According to rev-vdW-DF2, the band of the Si-H stretch of SiH bonded to three Si (one mode per cell) at the reacting site after the step Si2H6(g) → Si2H5* + H* (at the two atoms of one dimer (bare Si and bare Si)) on pristine Si(001)(2×1) (slab model with a cell area of 2.4 nm²) (remark: the product may have lower forms) has a harm. freq. of 2073 cm^-1.
According to rev-vdW-DF2, the band of the antisymmetric Si-O stretch of OH bonded to Si (mixed with the bend of OH bonded to Si; motion of the slab's own bonds; one mode per cell) at the reacting site after the step O-H* + SiMe3Cl → O-SiMe3* + HCl on amorphous SiO2 with 4.1 OH per nm² (1.5 nm² cell) (remark: such values missed their lab check in r2SCAN+rVV10; one small patch, and a learned potential made the glass; the product may have lower forms) has a harm. freq. of 1018 cm^-1.